Calculated properties

DFT-PBEsol gives Cl diffusion in bulk hcp Ru (remark: the same calculation in r2SCAN missed its lab check) a diffusion activation energy Q, including any defect formation of 4.08 eV.